Task: estimate the HSE12s result for BaSrMg (space group Imma).
Answer: D(E) averaged from about 0.2 eV below to about 0.2 eV above EF 1.153 states/eV per atom

Task: estimate the r2SCAN+SOC result for Sr2Hg4AlInSi2 (space group C2).
Answer: D(E) averaged from about 0.2 eV below to about 0.2 eV above EF 0.236 states/eV per atom